Calculated properties

formula  space group  case  functional  remark  result
tetragonal (P42/nmc) ZrO2 with N on 1.56% of the anion sites and F on 1.56% of the anion sites  -  stress-free, Zr32O62NF cell  HSE06 on r2SCAN+rVV10 geometries  the same calculation in r2SCAN+rVV10 missed its lab check  E − E_Pca2_1 36.6 meV per formula unit
isolated Cr adatom at the A step of stepped Pt(111) (square microfacet)  -  -  RPBE  the same calculation in r2SCAN+rVV10 missed its lab check on barriers  hopping activation energy on the upper side of the step, on the terrace 0.144 eV; activation energy for adatom hopping along the foot of the step 0.606 eV; hopping barrier for interlayer transport down the step, measured from the upper-edge site 0.383 eV; Ehrlich–Schwoebel barrier for hopping (step-descent saddle energy minus terrace saddle energy) 0.241 eV; step-down diffusion barrier via atomic exchange, relative to the upper-edge site 0.208 eV; excess energy of the exchange-descent transition state over the terrace-diffusion transition state 0.066 eV
AlH2(CH3) adsorbed on the Al-terminated Ni2Al3(10-11) surface  -  -  r2SCAN+rVV10//rev-vdW-DF2  the same calculation in rev-vdW-DF2 missed its lab check on binding energies  ΔG of adsorption at 200 °C and a pressure of 10 Pa, harmonic adsorbate model -1.32 eV; ΔG of adsorption at 300 °C and a pressure of 10 Pa, harmonic adsorbate model -1.07 eV; ΔG of adsorption at 400 °C and a pressure of 10 Pa, harmonic adsorbate model -0.81 eV
amorphous In-Ga-Zn oxide (In:Ga:Zn = 3:2:1)  -  O atom (bonded to 2 In and 1 Ga; 3.13 Å from the defect) at an O vacancy (charge +2; the missing O was bonded to 1 In and 2 Ga; nearest metals Ga at 1.7 Å, In at 2.3 Å, Ga at 2.9 Å, Ga at 3.0 Å and In at 3.5 Å)  r²SCAN  not checked against measurements; a learned potential made the glass; without the cell's charged background, about 0.2 eV higher per unit of positive charge; with the core hole its sign may differ  initial-state contribution to the O 1s binding energy shift from the average over O atoms in the defect-free film 0.03 eV; O 1s binding energy shift in the initial-state approximation, relative to the same atom without the defect -0.03 eV
OH-terminated amorphous Ta2O5 (4.7 OH nm⁻²)  -  etch step *Ta + *OH + HCl(g) + H2O(g) → *Ta-Cl + H2O(g) + H2O(g) (HCl turning OH into H2O, with H2O as the proton's relay), initial-state d(Ta–O) = 1.90, 1.90, 1.90, 2.04, 2.09, 2.10 Å, 1.27 nm² surface cell  r2SCAN+rVV10  one patch of a glass that a learned potential made; the saddle covers only a later part of the step; the surface is metastable, as it has a lower form  μ_⊥(TS) − μ_⊥(initial surface) per cell, positive toward the vacuum -0.49 e Å
loss of CH3 from adsorbed Ta(CH3)3Cl2, giving Ta(CH3)2Cl2* and CH3*, on Al-terminated Al3Ta(110) already carrying 5.0 C2H5 per nm²  -  supercell area of 1.4 nm²  harmonic transition-state theory on rev-vdW-DF2  this method missed its lab check on clean surfaces' barriers; the barrier may be too high, as the path starts above the reactants' lowest state; a lower path may have been missed; may be too fast, as any rise to the separated fragments isn't counted; DFT didn't follow the whole path  log10 k_fwd (s⁻¹) at 200 °C -4.5; log10 k_fwd (s⁻¹) at 300 °C -1.6; log10 k_fwd (s⁻¹) at 400 °C 0.4; log10 of the reactive uptake coefficient at 300 °C, excluding site blocking by the layer -15.5
OSG (SiCOH) with one methyl group per three Si atoms (modeled as Si30C10O55H30)  -  reaction Si-CH3 + CH3OH → Si-OCH3 + CH4 of one molecule with one Si-CH3 bond, at one 1.83 Å bond picked as typical, with the attacked Si bonded to O at 1.61, O at 1.62, O at 1.64 and C at 1.83 Å, and the leaving C to 3 H and 1 Si at angles of 110°, 111° and 112° to the bond, before the molecule comes  r2SCAN+rVV10  the glass is a bond-switching model  Bader atomic charge Q of the attacked silicon centre 3.16 e; Bader charge on the leaving C atom -0.74 e
shorted capacitor of tetragonal (P4mm) BaTiO3 (001) on SrO-ended SrRuO3(001) and under TiN(001)  -  17 cation planes thick, ending in TiO2, cubic perovskite SrRuO3 and rock-salt TiN strained to fit the film, abrupt single-domain model, polarized away from the top interface, reached by spontaneous reversal from the opposite polarity  LDA on r2SCAN+rVV10 geometries  the same calculation in HSE06 missed its lab check; the top electrode is strained by up to 6.1%; sensitive to spin; carriers spilled into the film in r2SCAN+rVV10, so barriers and fields reflect a pinned band edge, not the interface  n-type Schottky barrier with polarisation pointing away from the interface -0.04 eV; n-type SBH (polarization into the interface) -0.04 eV; Φ_p (P pointing away from the interface) 1.82 eV; hole barrier height for polarization directed toward the interface 1.82 eV
vacuum-separated ZrO2 (101) slab containing 6 cation planes and constructed from the tetragonal structure (space group P42/nmc)  -  indexed on a 3.6 × 3.6 × 5.2 Å cell, with 2 H2O taken up on each face, doped with 1 Al for Zr and 1 interstitial H per 45 Å² cell, dopants in the second cation layer  r2SCAN+rVV10  not checked against measurements  Al doping energy ΔE with uptake of corundum Al2O3 and H2O and release of m-ZrO2 0.566 eV per Al
ZB GaAs  -  N on the As site paired with the As vacancy (N_{As}–V_{As}), total spin moment of 0 μB in the +1 charge state and 1 μB in the 0 charge state  r²SCAN  one charge is never the lowest (negative U); such energies were too low in their lab check  vertical photoionization energy for electron emission from charge state 0 0.87 eV; photon energy of vertical emission on hole capture at charge 0, if radiative 0.09 eV
Sb2Te3  -  knocked-on tellurium atom, Bi2Te3-type, 6 Sb nearest neighbours, 140 atoms, 0 K, lattice fixed at r2SCAN+rVV10, PKA launched about 3° off [10-10], 36° away from a bonded neighbour, passing 1.9 Å from the Sb atom lying 2.6 Å ahead, one run with an 10.9 eV PKA  r2SCAN molecular dynamics  -  distance between the recoiling atom and its original site 7.97 fs into the recoil 0.32 Å; distance between the recoiling atom and its original site 10.77 fs into the recoil 0.43 Å; distance between the recoiling atom and its original site 16.45 fs into the recoil 0.66 Å; distance between the recoiling atom and its original site 25.37 fs into the recoil 0.99 Å; distance between the recoiling atom and its original site 35.23 fs into the recoil 1.32 Å; distance between the recoiling atom and its original site 55.64 fs into the recoil 1.84 Å
hydrolytic cleavage of the silicon–germanium bond of the SiGe model compound SiH3-GeH3 facilitated by aqueous NH3  -  with 3 extra water molecules treated explicitly, 1 mol L⁻¹ etchant, direct pathway involving no adduct  r2SCAN-D4/SMD//B3LYP-D4  this method missed its lab check  Gibbs free energy of the reactant complex relative to the separated reactants at 25 °C 29.8 kJ mol⁻¹; G(TS1) − G(separated reactants) at 25 °C (forming Si–O and breaking Si–Ge with H transfer) 64.2 kJ mol⁻¹; ΔG of the intermediate vs. separated reactants (bond broken, new group bound to the center, 25 °C) 39.0 kJ mol⁻¹; Gibbs free energy of the second transition state (H transfer) relative to the separated reactants at 25 °C 33.0 kJ mol⁻¹; Gibbs free energy of the product complex relative to the separated reactants at 25 °C -39.0 kJ mol⁻¹
first intermediate in the aqueous cleavage of the Si-O bond of Si(OH)F2-OH by H3PO4 with H3O⁺  -  3 further explicit waters, etchant at 1 mol/L, its parts already together, associative path; at this point: adduct  B3LYP-D4/C-PCM  -  Si–O(leaving group) distance 1.677 Å
wurtzite AlN  P63mc  Ca on the Al site paired with Hf on the Al site (Ca_{Al}–Hf_{Al}), charge +1, spin 1/2, about C1 symmetry, nucleus: Hf with 4 N at 1.98 to 2.05 Å, part of the defect, 4.74 Å from the atom with the most spin  HSE  -  spin-up minus spin-down electron count in the atom's Voronoi cell 0.000 electrons
bare Ir(111) substrate  -  ordered monolayer of the carboxylic acid C7H6O2 (R-COOH → RCOO* + ½ H2, R = phenyl), coverage 5.24 molecules nm⁻², 2 per surface cell  rev-vdW-DF2  not checked against measurements; a thicker slab probably binds a little more strongly  reaction energy per molecule relative to the uncoated surface and gas-phase molecules (negative = favorable) -1.07 eV; SAM formation energy per area vs the unfunctionalized surface and gas-phase precursor (favorable when negative) -5.6 eV/nm²
Cu  Fm-3m  solute element Ga at the (111)-oriented free surface, 12.4 Å terraces separated by type-A steps on unreconstructed (557), with one Ga atom adsorbed in a threefold fcc terrace hollow for every 7.6 Å of step  GGA-PBEsol  -  height relative to the unrelaxed terrace 1.89 Å; shortest gallium-copper distance 2.44 Å
ZrHfO4  Pc  W on the Hf site paired with Y on the Hf site (W_{Hf}–Y_{Hf}), polar orthorhombic phase, Hf and Zr in alternate (001) planes, charge -1, spin 1, about C1 symmetry, nucleus: O with 1 W at 2.04 Å, 1 Hf at 2.13 Å and 1 Zr at 2.15 Å, 2.04 Å from the atom with the most spin  DD-PBE0 on HSE06 geometries  -  ¹⁷O Fermi contact term 2.00 MHz; ¹⁷O anisotropic hfi parameter (A∥ − a)/2 2.37 MHz; ¹⁷O C_Q 2.73 MHz; spin-up minus spin-down electron count in the atom's Voronoi cell 0.080 electrons
rhombohedral AlLaO3  -  Gd on the Al site (Gd_{Al})  r²SCAN  -  number of unpaired non-4f electrons (q = +1) 1; number of unpaired non-4f electrons (q = 0) 0.0
amorphous InZnO_x (In/Zn = 2/1)  -  O atom (bonded to 4 In; 3.17 Å from the defect) at interstitial H (charge +1; as a hydroxyl; nearest metals In at 2.6 Å, In at 2.7 Å, In at 2.8 Å, In at 2.9 Å and In at 3.0 Å)  r²SCAN  not checked against measurements; a learned potential made the glass; without the cell's charged background, about 0.2 eV higher per unit of positive charge; with the core hole its sign may differ  initial-state contribution to the O 1s binding energy shift from the average over O atoms in the defect-free film -0.09 eV; O 1s binding energy shift in the initial-state approximation, relative to the same atom without the defect 0.12 eV
bilayer of GaSe-type GaInSe2 (Se-Ga-In-Se from the bottom) on GaSe-type GaInSe2 (Se-In-Ga-Se from the bottom) in AbbA BccB stacking  -  anion positions in capital letters, lowest atomic plane first  HSE06-D3(BJ) on r2SCAN+rVV10 geometries  not checked against measurements  change in electrostatic potential from the bottom vacuum to the top vacuum -12.1 mV
zinc-blende CdTe  F-43m  Ag on Cd's site next to Cl on Te's site, charge 0, atom: Cl with 3 Cd at 2.75 to 2.76 Å, part of the defect  HSE06 ΔSCF on r2SCAN geometries  such values missed their lab check, which had only other elements  Cl 2p BE shift referenced to the chlorine-on-tellurium defect with charge +1 -0.28 eV
h-BN  -  O on the N site paired with the B vacancy (O_{N}–V_{B}), at the measured lattice, charge 0, C2v symmetry, atom: the defect's O, with 2 B as neighbours  GGA-PBEsol  -  highest single-atom vibrational wavenumber with all other atoms frozen 922 cm-1
the gas-phase protolysis ReF6 + CH3CH(CH3)OH → Re(CH3CH(CH3)O)F5 + HF  -  -  ωB97M-V//ωB97X-D3(BJ)  -  transmission coefficient κ (Eckart tunneling, highest TS, 100 °C) 1.1; transmission coefficient κ (Eckart tunneling, highest TS, 200 °C) 1.1; transmission coefficient κ (Eckart tunneling, highest TS, 300 °C) 1.1; transmission coefficient κ (Eckart tunneling, highest TS, 400 °C) 1
gaseous ReO2F  -  name: fluorodioxorhenium  binary-encounter-Bethe (BEB) theory on G0W0 levels//ωB97X-D3(BJ)  not checked against measurements  Maxwell-averaged electron ionisation rate coefficient ⟨σv⟩ at T_e = 2 eV 1.3e-16 m³/s; Maxwell-averaged electron ionisation rate coefficient ⟨σv⟩ at T_e = 3 eV 1.2e-15 m³/s; Maxwell-averaged electron ionisation rate coefficient ⟨σv⟩ at T_e = 5 eV 8.6e-15 m³/s; Maxwell-averaged electron ionisation rate coefficient ⟨σv⟩ at T_e = 10 eV 5e-14 m³/s